According to DFT (PBEsol), B₄N₃As [No. 156] (-1.2% (0001) biaxial strain) has a mean density of states in a window of roughly ±0.2 eV centred on E_F of 0.188 states/eV per atom and a strain energy of 3.748 meV atom⁻¹.

According to DFT-LDA, In₂Te₅(I) has an electron band mass of 0.18 m₀.